A substitutional Te impurity at the O site (Te_O) in baddeleyite-type HfO₂ (on the O site with 3 Hf neighbours at a mean 2.08 Å, net spin 1 μB at charge +1 and 0 μB at charge 0) was studied in HISS (remark: it has rearranged away from the named sites; one charge is never the lowest (negative U); such values missed their lab check), where its emission linewidth at 0 K for electron capture by the +1 charge state equals 0.51 eV.